formula & space group & theory & electronic density of states near the Fermi level (within about 0.4 eV) [states/eV per atom] \\
\hline
WTi$_3$Ge$_4$Si$_4$ & P2 & OFR2 & 0.380 \\